MnFe3N in Pm-3m, No. 221 by r2SCAN meta-GGA -> volume 11.2 Å³ per atom